First-principles data

Within Boltzmann equation in r2SCAN+rVV10, with Hg's mass set to 63.9, HgGa4Sb4Te (space group R3m) (temperature: 300, mass of: Hg, mass: 63.9) is found to have a wave-like tunneling fraction of the lattice thermal conductivity at 300 K from the Boltzmann transport equation in r2SCAN with the mass of one element altered of 3.36 %, a four-phonon contribution to the total scattering rate of heat-carrying phonons at 300 K with one element's mass modified (BTE, r2SCAN) of 26.5 %, a phonon MFP at 50% κL accumulation at 300 K from the r2SCAN BTE with the atomic mass of one element modified of 23.2 nm, a κph,a (300 K, r2SCAN BTE, modified mass for one atomic species) of 4.99 W/m·K, a phonon thermal conductivity along the b axis at T = 300 K from r²SCAN Boltzmann transport calculations with the mass of one atomic species modified of 4.99 W/m·K and a κL along c at 300 K (r2SCAN BTE, mass of one atomic species changed) of 1.94 W/m·K.

hexagonal InGaO3 (space group P63/mmc) (temperature: 300, grain: 20, mass of: In, mass: 45.0) was studied in Boltzmann equation in r2SCAN, with In's mass set to 45, where its wave-like tunneling fraction of the lattice thermal conductivity at 300 K from the Boltzmann transport equation in r2SCAN with the mass of one element altered equals 1.00 %, its four-phonon contribution to the total scattering rate of heat-carrying phonons at 300 K with one element's mass modified (BTE, r2SCAN) equals 3.0 %, its phonon MFP at 50% κL accumulation at 300 K from the r2SCAN BTE with the atomic mass of one element modified equals 58.9 nm, its κph,a (300 K, r2SCAN BTE, modified mass for one atomic species) equals 26.37 W/m·K, its phonon thermal conductivity along the b axis at T = 300 K from r²SCAN Boltzmann transport calculations with the mass of one atomic species modified equals 26.37 W/m·K and its κL along c at 300 K (r2SCAN BTE, mass of one atomic species changed) equals 22.13 W/m·K.